Calculated properties

Task: estimate the r²SCAN result for Ta₃Nb₃V₂Ir₈Ge₈ [No. 81].
Answer: formation energy -0.7 eV/atom

Task: estimate the GGA-PBEsol result for LiAl₃ [No. 166].
Answer: bulk modulus 57 GPa

Task: estimate the r²SCAN result for the (101) surface of Fe2GeS4 [Pnma].
Answer: surface energy 0.5 J/m2

Task: estimate the r²SCAN result for Lu₂MgO₄ [No. 227].
Answer: shear modulus 73 GPa and Young's modulus 186 GPa

Q: What does r²SCAN give for Gd₈Sc₈W₇TeO₄₈ [No. 1]?
A: The volume is 12 Å³/atom.

Task: estimate the r2SCAN+rVV10 result for Rh₄AgP₁₂ [No. 204].
Answer: density 5.67 g/cm³, energy above competing phases 82 meV/atom, cohesive energy 4.61 eV/atom and states at Fermi level 0.26 per eV per atom

Q: What does r²SCAN give for Cs₂K₅GaAs₂ [No. 12]?
A: The volume is 58 Å³/atom.

Q: What does HSE06, with r2SCAN's spin-orbit correction give for YBiGaSbO₇ [No. 46] (wavelength: 248, thickness: 2000, diameter: 50, bias: 3, gap: HSE06, bands: semilocal)?
A: The calculated band gap in the photodiode is 4.11 eV.

Task: estimate the Boltzmann equation in PET-MAD, on a structure that the potential relaxed and DFT didn't result for Mg₄Zr₁₅O₃₄ [No. 2] (temperature: 300).
Answer: mean width of the phonons, as a share of their frequency, at 300 K by the Boltzmann equation in a learned potential 8.08 %

Task: estimate the r2SCAN+rVV10 result for Cs3K7Zn4Sn4Te17 [R3m].
Answer: shear modulus 8 GPa and Young's modulus 22 GPa

Task: estimate the r²SCAN result for YAg₂Zn₂GaTe₂O₁₂ [No. 142].
Answer: volume 13 Å³/atom

Q: What does HSE06, on the structure from r2SCAN+U, of the electrons alone, at long wavelengths give for triclinic copper tungstate?
A: The birefringence is 0.264 and the refractive index is 2.208.